Simulation summary

3C-carborundum [F-43m], carbon–silicon divacancy (VC–VSi), 3C polytype, charge 0, spin 1, about C3v symmetry, nucleus: Si with 4 C at 1.88 to 1.89 Å, 4.65 Å from the atom with the most spin, mean of 3 alike by DFT-HSE06 → spin-up minus spin-down electron count in the atom's Voronoi cell 0.003 electrons, site-projected net spin of p character (PAW sphere) 0.001 electrons, integrated d spin density inside the atomic PAW sphere 0.001 electrons
electron-induced dipolar dissociation of gaseous SiHClBrI into H⁻ and SiClBrI⁺ by CCSD(T)//ωB97X-D3(BJ) (remark: not checked against measurements) → thermochemical threshold at 0 K 10.51 eV
aqueous cleavage of the Si-C bond of Si(OH)3-CH2OH (a cluster model of a low-k film, as made or after a plasma) by acid hydrolysis with H3O⁺, dissociative reaction path, 1 M etchant, 3 added explicit waters by ωB97M-V/SMD//B3LYP-D4 (remark: this method missed its lab check; no saddle was found, so a constrained structure stands in for it; probably too high, as the hydronium must stay beside the bond) → Gibbs free energy of TS2 (Si–O bond formation with H transfer) relative to the separated reactants at 25 °C 130.1 kJ mol⁻¹
a-HfO2/a-InGaZn4O7 stack, O atom (bonded to 3 Zn at 1.91 to 2.07 Å and 1 Ga at 1.94 Å; 2.8 Å into the amorphous InGaZn4O7 from the interface) in a stack by PBEsol ΔSCF on HSE06 geometries (remark: atoms' shifts narrowly missed their lab check; one small model of the interface) → O 1s chemical shift from the average binding energy in the bulk-like region of the amorphous InGaZn4O7 -0.09 eV, O 1s binding energy shift without final-state screening, measured from the average line inside the amorphous InGaZn4O7 -0.26 eV, O 1s final-state shift vs. the mean BE inside the a-InGaZn4O7 layer 0.17 eV
amorphous In-Ga-Zn-O (In:Ga:Zn = 2:1:3), O atom (bonded to 1 In, 1 Ga and 2 Zn; 3.33 Å from the defect) at an O vacancy holding one H (charge +1; as H on metal; the missing O was bonded to 2 In and 1 Zn; nearest metals Zn at 1.8 Å, In at 2.0 Å, In at 2.3 Å, In at 3.3 Å and Zn at 3.5 Å) by DFT-r2SCAN (remark: not checked against measurements; a learned potential made the glass; without the cell's charged background, about 0.2 eV higher per unit of positive charge; with the core hole its sign may differ) → O 1s binding energy shift in the initial-state approximation, relative to the O mean in the pristine film -0.19 eV, initial-state oxygen 1s core-electron binding energy minus that of the same atom without the defect -0.13 eV
gaseous ZrH2F2, name: difluorodihydridozirconium by binary-encounter-Bethe (BEB) theory on Hartree-Fock orbitals with an ωB97M-V threshold (remark: not checked against measurements; Hartree-Fock's electronic state may differ from DFT's) → peak electron-impact total ionization cross section (TICS) 6.43 Å², incident electron energy at maximum ionization cross section 92 eV
ZrO2 (polar orthorhombic, No. 29) doped with Y and Ta on 6.25% and 6.25% of the cation sites respectively, ε = 0% (biaxial), (001) film, Zr28Y2Ta2O64 SQS supercell, uniform P reversal, oxygen moving across the cation planes via a Pbcm structure by DFT (LDA) (remark: not checked against measurements) → barrier height for polarization switching 131.0 meV per formula unit, energy of the switched state relative to the initial state, with the dopant sites unchanged -0.5 meV per formula unit, half of the polarisation reversal 2P_s along the c-axis 66.5 μC/cm2
single Li atom on Se-deficient freestanding monolayer GaSe, one Se atom removed from the top surface by r2SCAN+rVV10 (remark: this method missed its lab check; a site away from the opening is lower) → adsorption energy at the most stable site, relative to the isolated atom (positive = bound) 2.21 eV, relative energy of the deepest site (zero: Li atom in its bulk) -0.59 eV, energy of the most strongly bound site measured from the adatom state on the pristine sheet -1.22 eV